First-principles data

titania (TiO2) [#152] was studied in r²SCAN shifted to the HSE06 gap, where its direct absorption onset at α = 1 μm⁻¹ equals 5.25 eV, its theoretical excess of the optical onset over the energy gap equals 0.01 eV, its direct absorption onset at α = 10 μm⁻¹ equals 5.45 eV, its linear absorption coefficient (direct transitions, 589 nm) equals 0.00 per μm and its maximum theoretical PV efficiency for a 0.5-micrometer-thick absorber (direct absorption only) equals 0.0 %.
Within r²SCAN shifted to the HSE06 gap, Li3GeF7 [Cm] is found to have a direct absorption onset at α = 1 μm⁻¹ of 8.17 eV, a theoretical excess of the optical onset over the energy gap of 0.16 eV, a direct absorption onset at α = 10 μm⁻¹ of 9.72 eV, a linear absorption coefficient (direct transitions, 589 nm) of 0.00 per μm and a maximum theoretical PV efficiency for a 0.5-micrometer-thick absorber (direct absorption only) of 0.0 %.
Within r²SCAN shifted to the HSE06 gap, Li4TlSbO6 [C2] is found to have a direct absorption onset at α = 1 μm⁻¹ of 4.25 eV, a theoretical excess of the optical onset over the energy gap of 0.60 eV, a direct absorption onset at α = 10 μm⁻¹ of 4.71 eV, a linear absorption coefficient (direct transitions, 589 nm) of 0.00 per μm and a maximum theoretical PV efficiency for a 0.5-micrometer-thick absorber (direct absorption only) of 0.0 %.
Within r²SCAN shifted to the HSE06 gap, metamunirite (sodium trioxovanadate(V)) is found to have a direct absorption onset at α = 1 μm⁻¹ of 4.72 eV, a theoretical excess of the optical onset over the energy gap of 0.06 eV, a direct absorption onset at α = 10 μm⁻¹ of 4.85 eV, a linear absorption coefficient (direct transitions, 589 nm) of 0.00 per μm and a maximum theoretical PV efficiency for a 0.5-micrometer-thick absorber (direct absorption only) of 0.0 %.